Simulation summary

According to WC, the In-La-Y-Ga compound In$_3$LaY$_2$Ga$_3$ (space group Amm2) (remark: doubtful: it includes the strain energy of another functional's geometry) has a ΔE$_{mix}$ vs. P$\bar{6}$2m InYGa and P$\bar{6}$2m InLaGa of 4.434 meV per atom.
At the HSE12 level, the (10-10) surface of LuIrSn (space group P-62m) (19.3 Å film) (remark: doubtful) shows a density of states within about 0.2 eV of the Fermi energy of 0.464 states/eV per atom.